SrMg2Al2 (Cm) by revTPSS -> density of states N(E) averaged over approximately E_F ± 0.2 eV 0.415 states/eV per atom
Li₂CrTe₂ (lithium chromium telluride) (P-4m2) by WC -> density of states N(E) averaged over approximately E_F ± 0.2 eV 0.406 states/eV per atom, spin polarization near the Fermi level 100 %, highest spin magnetic moment among all atomic sites 3.589 μ_B
ReNiP (F-43m) by rSCAN -> density of states N(E) averaged over approximately E_F ± 0.2 eV 0.904 states/eV per atom, average band velocity magnitude at E_F 2.244 10⁵ m/s
Ga3AlN3Sb (P3m1) by r²SCAN -> density of states N(E) averaged over approximately E_F ± 0.2 eV 0.137 states/eV per atom
intermetallic AgInSn (Cm), -2% biaxial strain in the (010) plane by RPBE -> density of states N(E) averaged over approximately E_F ± 0.2 eV 0.414 states/eV per atom
lead monoselenide (P6₃/mmc) by rev-vdW-DF2 -> density of states N(E) averaged over approximately E_F ± 0.2 eV 0.033 states/eV per atom, ΔE relative to Cmcm 9.06 meV/atom
Sc₃NSe₃ (P-62m) by GGA-PBEsol -> density of states N(E) averaged over approximately E_F ± 0.2 eV 0.068 states/eV per atom
intermetallic TaVRu₂ (P4/mmm), -2.25% biaxial strain in the (001) plane, other dimensions held by WC -> density of states N(E) averaged over approximately E_F ± 0.2 eV 0.870 states/eV per atom, average band velocity magnitude at E_F 3.896 10⁵ m/s
VSn₂S₆ (vanadium tin sulfide) (P-3m1), -3% uniaxial strain along [11-20], other dimensions held by PBE+D3(BJ) -> density of states N(E) averaged over approximately E_F ± 0.2 eV 0.230 states/eV per atom, spin polarization near the Fermi level 86.93 %, highest spin magnetic moment among all atomic sites 1.130 μ_B, E(ε) − E(0) 8.077 meV/atom, uniaxial stress (+ tensile, − compressive) -4.337 GPa
intermetallic Zn₃Bi₂ (Pn-3m) by GGA-PBEsol (remark: doubtful) -> density of states N(E) averaged over approximately E_F ± 0.2 eV 0.290 states/eV per atom
Zr₄CN₃ (Cmmm), +2% uniaxial strain along [001], other dimensions held by GGA-PBE -> density of states N(E) averaged over approximately E_F ± 0.2 eV 0.298 states/eV per atom, uniaxial stress (+ tensile, − compressive) 8.404 GPa
Ag₂CuGe (silver copper germanide) (P3m1), at 5 GPa by r²SCAN (remark: doubtful: the k-mesh, or the interpolation on it, may be too coarse) -> density of states N(E) averaged over approximately E_F ± 0.2 eV 0.306 states/eV per atom, average band velocity magnitude at E_F 9.430 10⁵ m/s
Co3NiSiPb (P3m1) by r2SCAN+rVV10 -> density of states N(E) averaged over approximately E_F ± 0.2 eV 0.684 states/eV per atom, spin polarization near the Fermi level -54.10 %, highest spin magnetic moment among all atomic sites 1.366 μ_B
ordered Na₀.₅Li₀.₅Ba₃N (P-6m2) by RPBE -> density of states N(E) averaged over approximately E_F ± 0.2 eV 0.670 states/eV per atom, C11 24.71 GPa, C12 16.30 GPa, C13 3.13 GPa, C33 50.88 GPa, C44 -3.05 GPa
intermetallic MnFeCoNi₅ (Pmm2) by r²SCAN -> density of states N(E) averaged over approximately E_F ± 0.2 eV 0.442 states/eV per atom, spin polarization near the Fermi level -34.64 %, highest spin magnetic moment among all atomic sites 3.521 μ_B
fluorite-type platinum dialuminide by WC -> density of states N(E) averaged over approximately E_F ± 0.2 eV 0.392 states/eV per atom, average band velocity magnitude at E_F 9.969 10⁵ m/s
intermetallic WNbMo₂ (C2/m) by GGA-PBEsol -> density of states N(E) averaged over approximately E_F ± 0.2 eV 0.451 states/eV per atom, average band velocity magnitude at E_F 7.462 10⁵ m/s, polarization-averaged intraband plasma energy 7.468 eV, orientation-averaged ρλ product 8.017 10⁻¹⁶ Ω m²
kappa-Fe₃AlC (Pm-3m), -0.75% uniaxial strain along [001] by GGA-PBE -> density of states N(E) averaged over approximately E_F ± 0.2 eV 1.021 states/eV per atom, spin polarization near the Fermi level -46.08 %, highest spin magnetic moment among all atomic sites 0.993 μ_B
ordered CoGe₀.₅Si₀.₅ (P4/mmm) by GGA-PBEsol -> density of states N(E) averaged over approximately E_F ± 0.2 eV 0.856 states/eV per atom, average band velocity magnitude at E_F 2.770 10⁵ m/s, spin polarization near the Fermi level -52.19 %, highest spin magnetic moment among all atomic sites 0.590 μ_B
Hf₂MoSnS₈ (hafnium molybdenum tin sulfide), 2D form by GGA-PBEsol -> density of states N(E) averaged over approximately E_F ± 0.2 eV 0.409 states/eV per atom, spin polarization near the Fermi level 22.18 %, highest spin magnetic moment among all atomic sites 0.358 μ_B
intermetallic AgAl (R-3m), +2.4% uniaxial strain along [0001] by AM05 -> density of states N(E) averaged over approximately E_F ± 0.2 eV 0.317 states/eV per atom, average band velocity magnitude at E_F 9.735 10⁵ m/s, E(ε) − E(0) 4.965 meV/atom, uniaxial stress (+ tensile, − compressive) 3.909 GPa
LuVMo2 (P2/m) by r²SCAN -> density of states N(E) averaged over approximately E_F ± 0.2 eV 0.927 states/eV per atom, average band velocity magnitude at E_F 3.822 10⁵ m/s
Sn4AlInN2 (P-6m2) by r²SCAN -> density of states N(E) averaged over approximately E_F ± 0.2 eV 0.314 states/eV per atom
CuCrTe₂ (copper chromium telluride) (P-3m1) by vdW-DF-cx -> density of states N(E) averaged over approximately E_F ± 0.2 eV 0.309 states/eV per atom, average band velocity magnitude at E_F 4.166 10⁵ m/s, spin polarization near the Fermi level 63.64 %, highest spin magnetic moment among all atomic sites 3.081 μ_B
Sb₂RuFeO₆ (Pmm2) by GGA-PBEsol (remark: doubtful) -> density of states N(E) averaged over approximately E_F ± 0.2 eV 0.355 states/eV per atom, spin polarization near the Fermi level -56.97 %, highest spin magnetic moment among all atomic sites 3.458 μ_B
Ni₅CoSi₂Ge (Amm2) by GGA-PBE -> density of states N(E) averaged over approximately E_F ± 0.2 eV 0.526 states/eV per atom
Sn2GeSi (Pmm2), -0.5% uniaxial strain along [001] by LDA (remark: doubtful) -> density of states N(E) averaged over approximately E_F ± 0.2 eV 0.082 states/eV per atom
InScAsI (P-6m2), on the lattice of InGaAsI by rev-vdW-DF2 (remark: doubtful) -> density of states N(E) averaged over approximately E_F ± 0.2 eV 0.207 states/eV per atom
ordered W₀.₅Mo₀.₅N (P6₃/mmc), +3% biaxial strain in the (0001) plane by rSCAN -> density of states N(E) averaged over approximately E_F ± 0.2 eV 0.371 states/eV per atom
Al2PBi (R3m) by GGA-PBE (remark: doubtful) -> density of states N(E) averaged over approximately E_F ± 0.2 eV 0.049 states/eV per atom
RuSi2 (Fm-3m) by vdW-DF-cx -> density of states N(E) averaged over approximately E_F ± 0.2 eV 0.774 states/eV per atom, average band velocity magnitude at E_F 5.372 10⁵ m/s
cubic cobaltous oxide (Fm-3m) by LAK (remark: not the ground state) -> density of states N(E) averaged over approximately E_F ± 0.2 eV 1.899 states/eV per atom, average band velocity magnitude at E_F 0.849 10⁵ m/s, spin polarization near the Fermi level -100 %, highest spin magnetic moment among all atomic sites 2.710 μ_B; vs measured: ordered moment = 3.8 μB (for Co, bulk)